formula & space group & system & method & harmonic mean of the directional hole effective masses [m_e] \\
\hline
ScAl$_{3}$B$_{2}$N$_{6}$ & P3m1, trigonal & at 16 GPa & DFT-PBE & 0.925 \\